First-principles data

compound, system, theory, (+/0) thermodynamic transition level above the valence band edge [eV], (+/0) thermodynamic transition level below the conduction band edge [eV], (0/-) thermodynamic transition level above the valence band edge [eV], (0/-) thermodynamic transition level below the conduction band edge [eV], (-/2-) thermodynamic transition level above the valence band edge [eV], (-/2-) thermodynamic transition level below the conduction band edge [eV]
wurtzite gallium mononitride, defect pair of Ge replacing Ga and a Ga-site vacancy, HSE06, 0.97, 2.23, 1.47, 1.73, 1.90, 1.30